First-principles data

HSE06@PBE gives a (10-10) slab of Ba1 Na1 P1 (P-62m) (13.6 Å thick film) an electron affinity χ of 1.6 eV.
vdW-DF2 predicts that the (001) surface of karrooite (MgTi2O5) (Cmcm) (10.1 Å film) has an electron affinity χ of 4.1 eV.
HSE06 gives a (001) slab of cadmium antimonide (CdSb) (Pbca) (12.8 Å thick film) (remark: doubtful: the step to a band edge, which was taken from another method's bands, may not hold here) an electron affinity χ of 3.9 eV.
HSE06@PBE gives a (11-20) slab of Al1 In1 O3 (R3c) (10.3 Å thick film) an electron affinity χ of 4.4 eV.
HSE06@PBE predicts that a slab cut parallel to the (110) plane of indium arsenide (InAs) (roughly 9 angstroms thick) (remark: doubtful: the k-mesh, or the interpolation on it, may be too coarse) has an electron affinity χ of 4.0 eV.
revPBE+D3(BJ) predicts that a freestanding sheet of Ge4 H1 (F substitution at the outermost H sites) has an electron affinity χ of 6.9 eV.
PW91 gives a (001) slab of Lu1 Na1 O2 (I4_1/amd) (7.5 Å thick film) an electron affinity χ of 1.6 eV.
PBEsol+D3(BJ) gives a (11-20) slab of As1 Ga2 N1 (P3m1) (7.1 Å thick film) an electron affinity χ of 4.3 eV.